Calculated properties

r2SCAN predicts that cubic La3TlC in Pm-3m has an ε′(633 nm) of 0.77 and an imaginary part of the dielectric function at 633 nm of 19.
r2SCAN predicts that Ca8Ag2Sn in C2/m has an ε′(633 nm) of -7.2 and an imaginary part of the dielectric function at 633 nm of 9.9.
r2SCAN predicts that Zr3Pd4Ge2Si2 in Immm has an ε′(633 nm) of 7.1 and an imaginary part of the dielectric function at 633 nm of 19.
r2SCAN gives TaFe2Ni in P4/mmm an ε′(633 nm) of 12 and an imaginary part of the dielectric function at 633 nm of 28.
r2SCAN predicts that Ca2Rh4GeAs3 in P-4m2 has an ε′(633 nm) of -6.8 and an imaginary part of the dielectric function at 633 nm of 12.
r2SCAN gives tetragonal ZrPd2Bi in P4/mmm an ε′(633 nm) of 2.7 and an imaginary part of the dielectric function at 633 nm of 19.
r2SCAN predicts that NiIrCuGa in F-43m has an ε′(633 nm) of -4.1 and an imaginary part of the dielectric function at 633 nm of 19.
r2SCAN predicts that tetragonal La2ScPt4Ga3 in P-4m2 has an ε′(633 nm) of -1.3 and an imaginary part of the dielectric function at 633 nm of 13.
r2SCAN+rVV10 predicts that hexagonal La2BiAs in P63/mmc has an ε′(633 nm) of 9.2 and an imaginary part of the dielectric function at 633 nm of 9.0.
r2SCAN gives BaAg2GaSn in P4/nmm an ε′(633 nm) of -10 and an imaginary part of the dielectric function at 633 nm of 16.
r2SCAN gives tetragonal CaAu2Ga2 in I4/mmm an ε′(633 nm) of -15 and an imaginary part of the dielectric function at 633 nm of 16.
r2SCAN gives tetragonal Rh4ZnSi2 in P4/mmm an ε′(633 nm) of -1.5 and an imaginary part of the dielectric function at 633 nm of 16.